Calculated properties

With DFT (PBE), we obtain for ZrHf2MoSi8 in C222 a volume of 15.6 Å³/atom.
Calculations on La2Pd2Cd in P4/mbm with DFT (PBEsol) (remark: without LO-TO splitting) yield a top optical phonon of 147 cm-1.
Calculations on monoclinic Nb₂Ta₈C₅ in C2/m, #12 with r2SCAN+rVV10 (remark: doubtful: the average over energy may be far from the value at the Fermi level itself, and can even change the other way) yield a density of states within about 0.4 eV of the Fermi level of 0.262 states/eV per atom.
Calculations on monoclinic Mo₃WS₃Te₅ in Cm, #8 with HSEsol yield a calculated band gap of 0.89 eV.